Calculated properties

Q: What does GGA-PBE give for anatase-type zirconium(IV) oxide (space group I4₁/amd, No. 141) (under biaxial strain of -1% in the (110) plane) (remark: doubtful)?
A: The hole mass (harmonic mean over directions) is 1.163 m_e.

Task: estimate the mBJ result for MgZnO2 (space group R-3m) (+1% biaxial strain in the (0001) plane).
Answer: hole mass (harmonic mean over directions) 1.524 m_e

Q: What does GGA-PBEsol give for monoclinic ordered Ge₀.₅Si₀.₅O₂ (space group Cc, No. 9) (at the lattice parameters of SnSiO₄) (remark: doubtful)?
A: The hole mass (harmonic mean over directions) is 4.661 m_e.

Task: estimate the GGA-PBE result for elpasolite K₂LiScF₆ (space group Fm3̄m, No. 225) (P = 6 GPa) (remark: doubtful).
Answer: hole mass (harmonic mean over directions) 2.828 m_e

Q: What does r2SCAN+D4 give for hexagonal actinium(III) bromide (AcBr₃) (space group P6₃/m, No. 176) (remark: doubtful)?
A: The hole mass (harmonic mean over directions) is 1.007 m_e.

Q: What does r²SCAN give for InAlP2 (space group R3m) (+1% biaxial strain in the (0001) plane)?
A: The hole mass (harmonic mean over directions) is 0.333 m_e.

Task: estimate the GGA-PBE result for monoclinic InGaAlN₃ (space group Cm, No. 8) (under biaxial strain of -1.2% in the (010) plane).
Answer: hole mass (harmonic mean over directions) 0.542 m_e, energy relative to the unstrained cell 3.849 meV/atom and mean in-plane stress, positive in tension -3.875 GPa

Q: What does PBE+D3(BJ) give for GeSiC2 (space group P-6m2)?
A: The hole mass (harmonic mean over directions) is 0.523 m_e.